First-principles data

Q: What does DFT-r2SCAN give for hexagonal CuZr2MoN4 (space group P-6m2)?
A: The mean atomic volume is 12.3 Å³/atom.

Q: What does DFT-r2SCAN give for tetragonal Ti5Mn2In3 (space group P4/mmm)?
A: The mean atomic volume is 17.2 Å³/atom.